Q: What does r2SCAN+rVV10 give for Pm2O3 (Ia-3)?
A: The theoretical density is 6.74 g cm⁻³ and the ΔE vs. competing phases is 7 meV/atom.
When it is measured, the density is 6.765 g/cm³ (cubic).

Q: What does DFT-HSE06 give for Al3BN4 (Cm)?
A: The calculated smallest direct band-gap energy Eg,dir is 5.32 eV, the theoretical density is 3.33 g cm⁻³ and the ΔE vs. competing phases is 262 meV/atom.

Q: What does DFT-r2SCAN give for a (101)-oriented surface of ScAsS (#129)?
A: The surface energy per unit area is 0.55 J/m^2.

Q: What does HSE06 with independent particles, at long wavelengths give for dirubidium hexafluoromanganate (#186)?
A: The Δn(ω→0) (IPA on HSE06 bands) is 0.002 and the n(0) (HSE06, IPA) is 1.50.
In the lab, Rb2MnF6 (P63mc) shows a refractive index of 1.5 (hexagonal, K2MnF6 type, approximate, mean of weakly birefringent crystal).